{"compound": "layered LiRhO2", "space_group": "R-3m", "method": "LDA", "E_form [eV/atom]": -1.61}
{"compound": "Pt9CdIn2", "space_group": "P-3m1, no. 164", "method": "MACE-MPA-0 (machine-learned potential)", "E_form [eV/atom]": -0.31}
{"compound": "NbAg2Au", "space_group": "I4/mmm, no. 139", "method": "MACE-MPA-0 (machine-learned potential)", "remark": "doubtful: it relaxed to a cell whose proportions differ from the given one's by over 8%", "E_form [eV/atom]": 0.24}
{"compound": "Y4Ga2O", "space_group": "I4/mmm, no. 139", "method": "r²SCAN", "E_form [eV/atom]": -1.34}
{"compound": "Ta2V2W3", "space_group": "R-3m", "method": "r²SCAN", "E_form [eV/atom]": -0.05}
{"compound": "Zr2MoAu", "space_group": "Fm-3m, no. 225", "method": "HSE06", "E_form [eV/atom]": -0.24}
{"compound": "Nb2MoO8", "space_group": "Cmm2", "method": "GGA-PBEsol", "E_form [eV/atom]": -2.42}
{"compound": "Mg2SeTe", "space_group": "P4/mmm", "method": "r²SCAN", "E_form [eV/atom]": -1.17}